## hydroxylated α-Al₂O₃(0001) surface (15.3 bridging OH/nm²), etch step *Al + *OH + HF(g) + NH3(g) → *Al-F + H2O(g) + NH3(g) (HF turning OH into H2O, with NH3 as the proton's relay), 1.37 nm² supercell
ωB97M-V//r2SCAN+rVV10 results
remark: not checked against measurements; a lower path may exist; a surface atom is also pulled from its site
reverse barrier (from the adsorbed products): 0.37 eV

## the aqueous cleavage of the Si-C bond of Si(OH)3-CH3 (a cluster model of a low-k organosilicate) by water, 1 further explicit water, in pure water, direct path with no adduct
ωB97M-V/SMD//B3LYP-D4 results
remark: this method missed its lab check; the change with temperature is unreliable
Gibbs energy barrier at 80 °C (largest rise from the reactants or any minimum reached first): 214.4 kJ/mol
log10 of the Eyring rate per bond in s⁻¹ (80 °C, in pure water): -18.8
Gibbs energy barrier at 160 °C (largest rise from the reactants or any minimum reached first): 226.0 kJ/mol
log10 of the Eyring rate per bond in s⁻¹ (160 °C, in pure water): -14.3

## gaseous SnClBr2, name: dibromochlorotin
G0W0@ωB97X-D3(BJ)//ωB97X-D3(BJ) results
remark: not checked against measurements
binding energy of occupied level 1 (counted from the highest, with levels of like energy grouped): 9.4 eV
binding energy of occupied level 2 (counted from the highest, with levels of like energy grouped): 11.0 eV
binding energy of occupied level 3 (counted from the highest, with levels of like energy grouped): 11.3 eV
binding energy of occupied level 4 (counted from the highest, with levels of like energy grouped): 11.7 eV
binding energy of occupied level 5 (counted from the highest, with levels of like energy grouped): 11.7 eV
binding energy of occupied level 6 (counted from the highest, with levels of like energy grouped): 12.0 eV

## orthorhombic Hf₀.₅Zr₀.₅O₂ thin film between (111)-oriented TiN electrodes, Cl on O's site (1.6 Å into the orthorhombic Hf0.5Zr0.5O2 from the electrode's outer plane that the polarization points towards; nearest its centre are Cl at 0.0 Å, Ti at 2.5 Å and Ti at 2.5 Å) in a stack
PBEsol on r2SCAN geometries results
remark: atoms' shifts narrowly missed their lab check; one small model of the interface; includes a wider rearrangement of the stack; atoms move off their sites; the stack's own moments are left out
initial-state O 1s binding-energy shift caused by the defect (one atom 3.4 Å from the defect's centre): -0.01 eV
initial-state Hf 4f binding-energy shift caused by the defect (one atom 3.5 Å from the defect's centre): 0.15 eV